First-principles data

clausthalite (PbSe), (100)-oriented surface, terminated by PbSe over PbSe, from the bulk band edges
functional: HSE06 hybrid DFT
CBM depth below vacuum: 3.8 eV
expt.: PbSe (Fm-3m): electron affinity = 4.2 eV

SiC, O migration by the vacancy mechanism, 3C, on C's site, paired with a vacancy of C, charge +2
functional: HSE06 hybrid DFT
remark: r2SCAN's value in the smaller cell, where this and the later corrections are taken, differs from the larger cell's by 0.21 eV; this method missed its lab check
E_mig for diffusion in three dimensions: 5.14 eV

CsErZnSe3 (space group Cmcm), Zr on the Er site
functional: r2SCAN+rVV10 with HSE06 band edges
emission FWHM at 300 K for hole capture in charge state 0: 0.32 eV

MnFeSi2O6 (space group C2/c), (110)-oriented surface, terminated by O over Mn
functional: r2SCAN+U
surface energy: 0.8 J/m^2